Relaxed structures from a DFT study of the reaction H2S(g) → SH* + H* (dissociative adsorption; SH goes to the Al atom and H to the As atom) at two bonded surface atoms (bare Al and bare As) on clean AlAs(110)

They can include metastable forms, forms that only their symmetry keeps from distorting, and reference structures, such as a clean host or a free molecule. Many lattices were held, and may come from another functional. Learned potentials proposed many of the starting structures, and made any amorphous part.

A slab (30 Al, 30 As, 14 H and 1 S atoms), relaxed in r2SCAN+rVV10 with the first 24 atoms held:
75
Lattice="12.0183 0 0 0 11.331 0 0 0 25" pbc="T T F"
H 0 0.912 6
H 4.006 0.912 6
H 8.012 0.912 6
H 2.003 3.366 6.041
H 6.009 3.366 6.041
H 10.015 3.366 6.041
H 0 6.578 6
H 4.006 6.578 6
H 8.012 6.578 6
H 2.003 9.031 6.041
H 6.009 9.031 6.041
H 10.015 9.031 6.041
Al 0 0 7.29
Al 4.006 0 7.29
Al 8.012 0 7.29
As 2.003 4.249 7.29
As 6.009 4.249 7.29
As 10.015 4.249 7.29
Al 0 5.665 7.29
Al 4.006 5.665 7.29
Al 8.012 5.665 7.29
As 2.003 9.915 7.29
As 6.009 9.915 7.29
As 10.015 9.915 7.29
As -0.001 1.347 9.314
As 8.013 1.348 9.314
As 4.006 1.352 9.311
Al 2.001 2.763 9.269
Al 6.011 2.763 9.268
Al 10.015 2.762 9.266
As -0.001 7.011 9.317
As 4.006 7.004 9.319
As 8.011 7.01 9.318
Al 2.006 8.421 9.261
Al 6.006 8.422 9.262
Al 10.014 8.424 9.265
As 2 4.153 11.302
As 6.011 4.154 11.299
As 10.014 4.152 11.299
Al 4.006 5.576 11.294
Al 8.012 5.584 11.292
Al 12.017 5.583 11.29
As 2.004 9.83 11.282
As 6.01 9.829 11.284
As 10.013 9.82 11.296
Al 4.008 11.259 11.282
Al 8.014 11.255 11.286
Al 12.015 11.251 11.285
As 0.007 1.355 13.29
As 4.008 1.378 13.279
As 8.004 1.363 13.288
As 0.003 7.025 13.294
As 4.013 7.008 13.276
As 8.009 7.023 13.296
Al 2.021 8.43 13.328
Al 5.998 8.442 13.344
Al 2.003 2.797 13.387
Al 6.007 2.808 13.391
Al 10.015 2.777 13.375
Al 10.014 8.439 13.364
Al 0.004 5.162 14.838
Al 8.002 5.168 14.85
Al 8.018 10.844 14.831
Al 11.992 10.838 14.835
Al 4.03 10.862 14.814
Al 4.01 5.376 15.09
As 2.009 4.024 15.496
As 6.002 4.021 15.509
As 10.015 4.007 15.501
As 2.015 9.697 15.457
As 6.01 9.673 15.487
As 10.008 9.658 15.512
H 3.144 7.847 16.563
S 4.009 6.885 17.055
H 3.031 6.226 17.705

A slab (30 Al, 30 As, 14 H and 1 S atoms), relaxed in r2SCAN+rVV10 with the first 24 atoms held:
75
Lattice="12.0183 0 0 0 11.331 0 0 0 25" pbc="T T F"
H 0 0.912 6
H 4.006 0.912 6
H 8.012 0.912 6
H 2.003 3.366 6.041
H 6.009 3.366 6.041
H 10.015 3.366 6.041
H 0 6.578 6
H 4.006 6.578 6
H 8.012 6.578 6
H 2.003 9.031 6.041
H 6.009 9.031 6.041
H 10.015 9.031 6.041
Al 0 0 7.29
Al 4.006 0 7.29
Al 8.012 0 7.29
As 2.003 4.249 7.29
As 6.009 4.249 7.29
As 10.015 4.249 7.29
Al 0 5.665 7.29
Al 4.006 5.665 7.29
Al 8.012 5.665 7.29
As 2.003 9.915 7.29
As 6.009 9.915 7.29
As 10.015 9.915 7.29
As 0 1.343 9.318
As 4.009 1.343 9.317
As 8.01 1.35 9.312
Al 2.006 2.754 9.251
Al 6.008 2.764 9.267
Al 10.014 2.759 9.265
As -0.001 7.019 9.309
As 4.008 7.003 9.328
As 8.01 7.008 9.319
Al 2.011 8.423 9.266
Al 6.007 8.423 9.265
Al 10.009 8.424 9.261
As 2.006 4.18 11.255
As 6.01 4.16 11.292
As 10.012 4.162 11.295
Al 4.022 5.598 11.328
Al 8.006 5.593 11.303
Al 12.008 5.589 11.274
As 2.008 9.812 11.301
As 6.019 9.813 11.295
As 10.005 9.818 11.288
Al 4.016 11.237 11.284
Al 12.016 11.232 11.282
Al 8.01 11.256 11.283
Al 2.014 2.719 13.228
As 12.011 1.349 13.283
As 4.03 1.353 13.283
As 8.007 1.377 13.272
As 4.019 6.981 13.343
As 8.001 7.007 13.323
As 12.014 7.056 13.262
Al 6.009 2.821 13.379
Al 10.014 2.784 13.36
Al 2.049 8.437 13.381
Al 5.99 8.445 13.379
Al 9.99 8.453 13.364
Al 11.855 5.253 14.827
Al 4.027 10.833 14.834
Al 12.011 10.823 14.824
Al 8.008 10.862 14.821
Al 7.976 5.151 14.889
As 2.045 4.28 15.147
Al 4.216 5.588 15.378
As 6.021 3.953 15.526
As 9.99 3.969 15.534
As 2.006 9.692 15.499
As 6.027 9.684 15.509
As 10.005 9.679 15.496
H 1.866 3.339 16.314
H 3.245 7.579 16.903
S 4.155 6.667 17.301

A slab (30 Al, 30 As, 14 H and 1 S atoms), relaxed in r2SCAN+rVV10 with the first 24 atoms held:
75
Lattice="12.0183 0 0 0 11.331 0 0 0 25" pbc="T T F"
H 0 0.912 6
H 4.006 0.912 6
H 8.012 0.912 6
H 2.003 3.366 6.041
H 6.009 3.366 6.041
H 10.015 3.366 6.041
H 0 6.578 6
H 4.006 6.578 6
H 8.012 6.578 6
H 2.003 9.031 6.041
H 6.009 9.031 6.041
H 10.015 9.031 6.041
Al 0 0 7.29
Al 4.006 0 7.29
Al 8.012 0 7.29
As 2.003 4.249 7.29
As 6.009 4.249 7.29
As 10.015 4.249 7.29
Al 0 5.665 7.29
Al 4.006 5.665 7.29
Al 8.012 5.665 7.29
As 2.003 9.915 7.29
As 6.009 9.915 7.29
As 10.015 9.915 7.29
As 8.014 1.347 9.315
As 12.016 1.348 9.314
As 4.007 1.352 9.312
Al 2.001 2.762 9.267
Al 6.012 2.763 9.268
Al 10.014 2.763 9.267
As -0.001 7.011 9.317
As 4.006 7.005 9.318
As 8.012 7.011 9.318
Al 2.006 8.422 9.262
Al 6.005 8.422 9.261
Al 10.015 8.425 9.266
As 2.001 4.153 11.298
As 6.011 4.154 11.298
As 10.015 4.153 11.3
Al 0.001 5.583 11.291
Al 4.005 5.577 11.292
Al 8.011 5.584 11.292
As 2.003 9.829 11.284
As 6.007 9.829 11.284
As 10.014 9.821 11.298
Al 4.005 11.261 11.284
Al 8.013 11.253 11.287
Al 12.016 11.253 11.286
As 0.009 1.361 13.289
As 4.005 1.38 13.283
As 8.002 1.36 13.29
As 0.003 7.023 13.296
As 4.004 6.998 13.278
As 8.007 7.023 13.298
Al 2.019 8.432 13.333
Al 5.989 8.432 13.332
Al 2.004 2.81 13.392
Al 6.007 2.809 13.391
Al 10.014 2.776 13.374
Al 10.014 8.437 13.365
Al 0.007 5.162 14.844
Al 8.003 5.161 14.845
Al 8.036 10.845 14.835
Al 11.995 10.847 14.835
Al 4.005 10.867 14.819
Al 4.005 5.373 15.106
As 2.005 4.02 15.512
As 6.003 4.019 15.51
As 10.014 4.005 15.499
As 2.003 9.689 15.467
As 6.008 9.69 15.466
As 10.016 9.656 15.514
H 3.032 7.698 16.648
H 4.985 7.7 16.643
S 4.01 6.829 17.065

A slab (30 Al, 30 As, 14 H and 1 S atoms), relaxed in r2SCAN+rVV10 with the first 24 atoms held:
75
Lattice="12.0183 0 0 0 11.331 0 0 0 25" pbc="T T F"
H 0 0.912 6
H 4.006 0.912 6
H 8.012 0.912 6
H 2.003 3.366 6.041
H 6.009 3.366 6.041
H 10.015 3.366 6.041
H 0 6.578 6
H 4.006 6.578 6
H 8.012 6.578 6
H 2.003 9.031 6.041
H 6.009 9.031 6.041
H 10.015 9.031 6.041
Al 0 0 7.29
Al 4.006 0 7.29
Al 8.012 0 7.29
As 2.003 4.249 7.29
As 6.009 4.249 7.29
As 10.015 4.249 7.29
Al 0 5.665 7.29
Al 4.006 5.665 7.29
Al 8.012 5.665 7.29
As 2.003 9.915 7.29
As 6.009 9.915 7.29
As 10.015 9.915 7.29
As 8.014 1.347 9.315
As 12.017 1.348 9.314
As 4.007 1.352 9.311
Al 2.001 2.762 9.267
Al 6.012 2.764 9.268
Al 10.015 2.764 9.267
As 0 7.011 9.317
As 4.006 7.005 9.318
As 8.012 7.011 9.317
Al 2.006 8.422 9.263
Al 6.006 8.422 9.26
Al 10.015 8.425 9.265
As 2 4.154 11.297
As 6.011 4.155 11.299
As 10.014 4.154 11.301
Al 0.001 5.584 11.292
Al 4.004 5.577 11.293
Al 8.012 5.585 11.291
As 2.003 9.828 11.286
As 6.008 9.831 11.281
As 10.016 9.821 11.297
Al -0.001 11.254 11.286
Al 4.004 11.259 11.281
Al 8.015 11.252 11.286
As 0.009 1.361 13.288
As 4.005 1.379 13.278
As 8.004 1.356 13.291
As 0.004 7.023 13.296
As 4 7.008 13.276
As 8.007 7.026 13.296
Al 2.014 8.442 13.347
Al 5.989 8.434 13.329
Al 2.005 2.807 13.389
Al 6.008 2.8 13.384
Al 10.016 2.774 13.375
Al 10.017 8.438 13.365
Al 0.012 5.167 14.849
Al 8.008 5.162 14.837
Al 8.04 10.84 14.836
Al 12.014 10.843 14.832
Al 3.984 10.865 14.815
Al 4.003 5.376 15.088
As 2.012 4.02 15.507
As 6.003 4.023 15.495
As 10.017 4.007 15.499
As 2.003 9.674 15.489
As 5.998 9.698 15.459
As 10.023 9.659 15.511
H 4.874 7.835 16.578
S 3.998 6.879 17.057
H 4.968 6.202 17.702
